Computed values

Zr2TiSe6 (P-31m) by rev-vdW-DF2 (remark: doubtful: it includes the strain energy of another functional's geometry) → formation energy -1.27 eV per atom
(100)-oriented Al2Cu5Ga surface (I4/mmm, no. 139), film thickness 4.2 Å by r²SCAN → work function 4.76 eV
Sc3Ru3Ge2Si (P-62m), neutral Si-on-Ru antisite, 27-atom cell by r²SCAN → mean outward shift of the defect site's first shell of neighbours 0.006 Å, largest shift of a host atom 0.188 Å
(110)-oriented NiSc3Zn2 surface (P4/mmm, no. 123), film thickness 6.8 Å by HSE (remark: doubtful: it includes the strain energy of another functional's geometry) → surface energy 1.43 J/m²
BiCsN (C2/m, no. 12) by r²SCAN → density of states within about 0.4 eV of the Fermi level 0.580 states/eV per atom
Cr2FeGaN (P4/mmm, no. 123), neutral Fe-on-Cr antisite defect (Fe_Cr), 30-atom supercell by r²SCAN → mean outward shift of the defect site's first shell of neighbours -0.025 Å
InPd4Sb3, slab cut parallel to the (010) plane, ~11 Å thick, indexed on the ordered crystal's axes, outermost Sb replaced by P by HSE → work function 4.97 eV
Bi2CuO4 (P4/ncc, no. 130), Zn-on-Bi substitution (Zn_Bi), site fraction 1/8 by AM05 (remark: not the ground state; doubtful) → net spin moment of the cell 0.045 μB, largest spin moment on one atom 0.008 μB
GeHf2O8Sn (C2/m, no. 12) by r²SCAN → lattice constant a 9.386 Å, lattice constant b 6.247 Å, lattice constant c 4.736 Å
Cd2SeS (P-4m2) by HSE06@PBE → computed band gap 1.65 eV
Mg5Se4Te (I-4m2, no. 119) by r²SCAN → formation energy -1.37 eV per atom
Bi2Ti2O7 (C2/m), (110) surface, 5.6 Å film by LDA (remark: doubtful: it includes the strain energy of another functional's geometry) → surface energy 0.92 J/m²
Ag3Pd (P63/mmc, no. 194) by HLE17 → density of states within about 0.4 eV of the Fermi level 0.235 states/eV per atom
(010)-oriented AlCoCu2 surface (C2/m, no. 12), film thickness 6.7 Å by GGA-PBEsol → density of states within about 0.2 eV of the Fermi level 0.766 states/eV per atom, spin polarisation near the Fermi level -30.14 %, largest spin moment on one atom 1.350 μB
InAl3P2Sb2 (C2) by r²SCAN → formation energy -0.42 eV per atom
N5Nb2Ta3 (P-6m2, no. 187) by OFR2 → density of states within about 0.4 eV of the Fermi level 0.099 states/eV per atom